DFT results

Formula; Symmetry; Method; Remark; Result
GaCuSeTe; Cc; DFT-PBEsol; -; formation energy per atom -0.35 eV atom⁻¹
GeSb2Te4; R3m; HSE03; doubtful: the step to a band edge, which was taken from another method's bands, may not hold here; computed energy band gap 0.32 eV